Calculated properties

| Formula | Space group | Theory | Remark | Result |
|---|---|---|---|---|
| orthorhombic Y3SiS2 | Immm | DFT (r2SCAN) | 91% if the elements aren't told apart | dominant facet family's share of the equilibrium crystal shape (ECS) area 58 % |
| tetragonal Fe4Co5 | I4/mmm | DFT (r2SCAN) | 62% if the elements aren't told apart | dominant facet family's share of the equilibrium crystal shape (ECS) area 33 % |
| Co3Ni5 | P2/m | DFT (r2SCAN) | 69% if the elements aren't told apart | dominant facet family's share of the equilibrium crystal shape (ECS) area 35 % |
| orthorhombic Y2Zn5Al3 | Ibam | DFT (r2SCAN) | 42% if the elements aren't told apart | dominant facet family's share of the equilibrium crystal shape (ECS) area 30 % |
| monoclinic ZnRuO4 | P2/c | DFT (r2SCAN) | - | dominant facet family's share of the equilibrium crystal shape (ECS) area 24 %; average surface energy γ_avg of the Wulff particle 0.668 J m-2; energy of formation for a particle 5 nanometres in size -1.067 eV atom⁻¹; sphericity (Wulff construction) 0.91 |
| orthorhombic Sc4TiN5 | Immm | DFT-PBEsol | 100% if the elements aren't told apart | dominant facet family's share of the equilibrium crystal shape (ECS) area 66 % |
| monoclinic Ta5Mo2 | C2/m | DFT (r2SCAN) | 64% if the elements aren't told apart | dominant facet family's share of the equilibrium crystal shape (ECS) area 23.6 % |
| tetragonal Mn3Co4Al | I4/mmm | r²SCAN+rVV10 | 29% if the elements aren't told apart | dominant facet family's share of the equilibrium crystal shape (ECS) area 20 % |
| SrEu4O5 | I4/m | DFT (r2SCAN) | 100% if the elements aren't told apart | dominant facet family's share of the equilibrium crystal shape (ECS) area 67 % |
| Ca2Nd2NiMnO8 | P21 | DFT (r2SCAN) | - | dominant facet family's share of the equilibrium crystal shape (ECS) area 30 % |
| monoclinic InAl2P3 | Cc | r²SCAN+rVV10 | - | dominant facet family's share of the equilibrium crystal shape (ECS) area 32 % |
| NaCd3O4 | Cmmm | DFT (r2SCAN) | 100% if the elements aren't told apart | dominant facet family's share of the equilibrium crystal shape (ECS) area 65 % |
| La5AsS4 | I4/mmm | DFT-PBEsol | 100% if the elements aren't told apart | dominant facet family's share of the equilibrium crystal shape (ECS) area 67 % |
| Nb2W5 | R-3m | DFT (r2SCAN) | 64% if the elements aren't told apart | dominant facet family's share of the equilibrium crystal shape (ECS) area 35.7 % |
| orthorhombic Ti5Nb3 | Pmm2 | DFT (r2SCAN) | 48% if the elements aren't told apart | dominant facet family's share of the equilibrium crystal shape (ECS) area 18 % |
| Mg2Au3Ga | P-3m1 | DFT (r2SCAN) | 59% if the elements aren't told apart | dominant facet family's share of the equilibrium crystal shape (ECS) area 39 % |
| tetragonal Ta3W2 | I4/mmm | DFT (r2SCAN) | 43% if the elements aren't told apart | dominant facet family's share of the equilibrium crystal shape (ECS) area 25 % |
| rhombohedral Zr2NiAl3 | R-3m | DFT (r2SCAN) | 59% if the elements aren't told apart | dominant facet family's share of the equilibrium crystal shape (ECS) area 31 % |
| orthorhombic Cu3SbS4 | Pmn21 | r²SCAN+rVV10 | 39% if the elements aren't told apart | dominant facet family's share of the equilibrium crystal shape (ECS) area 25 % |
| orthorhombic Sc3Bi2Te | Cmcm | r²SCAN+rVV10 | 51% if the elements aren't told apart | dominant facet family's share of the equilibrium crystal shape (ECS) area 34 % |
| NiIr2 | Immm | DFT (r2SCAN) | 66% if the elements aren't told apart | dominant facet family's share of the equilibrium crystal shape (ECS) area 40 % |
| rhombohedral Au3Sn4 | R-3m | r²SCAN+rVV10 | 35% if the elements aren't told apart | dominant facet family's share of the equilibrium crystal shape (ECS) area 22 % |
| tetragonal Th4Ge3Se | I4/mmm | r²SCAN+rVV10 | 93% if the elements aren't told apart | dominant facet family's share of the equilibrium crystal shape (ECS) area 63 % |
| tetragonal TiW7 | P4/mmm | r²SCAN+rVV10 | 53% if the elements aren't told apart | dominant facet family's share of the equilibrium crystal shape (ECS) area 34 % |